When the (100) face of Na2PtS2 in Cmc21 (3.6 Å film) is calculated with r2SCAN meta-GGA, the surface formation energy is 0.71 J m⁻². When neutral antisite Ge on the Zn sublattice (Ge_Zn) in Au4ZnGe in Fddd (36-atom cell, from the pure elements) is calculated with PET-OMat-S (machine-learned potential) (remark: doubtful: it relaxed to a cell whose proportions differ from the given one's by over 8%), the defect formation enthalpy ΔHf is 0.38 eV. We ran r2SCAN meta-GGA on the (11-20) face of ordered Hf0.5Ti0.5N in R-3m (6.2 Å film) and found that its average nearest-neighbor distance ⟨dNN⟩ is 2.050 angstrom, its height difference between the highest and lowest nuclei in the film is 4.566 angstrom and its min. internuclear distance is 1.997 angstrom. We ran PBEsol+U+SOC on a slab cut parallel to the (10-10) plane of GdPdSb (about 8 Å thick, with Pt for the outermost Pd) and found that its work function φ is 4.28 eV. We ran r²SCAN+D3(BJ) on HfSn3S7Te in P3m1 and found that its lattice parameter a is 3.699 angstrom and its lattice parameter c is 24.26 angstrom. When the (100) face of BaBiS2F in P4/nmm (8.4 Å film) is calculated with HISS+SOC, the calculated Eg is 1.80 eV. We ran DFT (PBEsol) on a neutral vacancy on the Fe sublattice (V_Fe) (next to 8 Fe) in TiFe7 in Im-3m (32-atom cell, Ti-rich) (remark: doubtful) and found that its defect formation enthalpy ΔHf is 2.77 eV. We ran DFT (PBEsol) on CaAgCuSi2 in I-4m2 and found that its bulk elastic modulus is 96 GPa. When a Pd-for-Si substitution (Pd_Si) in Co3Si in P63/mmc (1 in 6) is calculated with HSE06 hybrid DFT, the spin polarization ratio near the Fermi energy is -9.79 % and the maximum site-projected spin moment is 2.077 Bohr magnetons. When a neutral N vacancy in CrZrCN in R3m (28-atom cell) is calculated with r2SCAN meta-GGA (remark: not the ground state), the density of states within about 0.4 eV of the Fermi energy is 0.288 states/eV per atom, the spin polarization ratio near the Fermi energy is 33.11 %, the net magnetic moment of the simulation cell (spin only) is 19.03 Bohr magnetons and the maximum site-projected spin moment is 2.523 Bohr magnetons. We ran MEAM (force field) on MnCo3 in I4/mmm and found that its volume per atom is 11.2 Å³ per atom. When a neutral Se vacancy (site 2 of 7) in MgZn6Se7 in R3m (42-atom cell, from the pure elements) is calculated with DFT (PBEsol), the defect formation enthalpy ΔHf is 3.48 eV. When the (010) face of In2AlAs3 in Imm2 (6.3 Å film) is calculated with r2SCAN meta-GGA, the surface formation energy is 0.67 J m⁻². When neutral antisite Ca on the Sr sublattice (Ca_Sr) in SrCaMgPSb in Cc (30-atom cell) is calculated with WC, the calculated largest gap near EF is 0.860 eV and the calculated electronic gap between occupied and empty levels is 0.860 eV. We ran PET-OMat-S (machine-learned potential) on CdHg2STe2 in Cmc21 and found that its lowest zone-center optical phonon frequency (negative if imaginary) is 17.77 cm^-1. When an As-for-S substitution (As_S) (site 5 of 7) in HfSn3S7Se in Cm (1 in 14) is calculated with HSE06+D3(BJ), the calculated largest gap near EF is 0.661 eV, the calculated electronic gap between occupied and empty levels is 0.661 eV, the net magnetic moment of the simulation cell (spin only) is 1 Bohr magnetons and the maximum site-projected spin moment is 0.467 Bohr magnetons.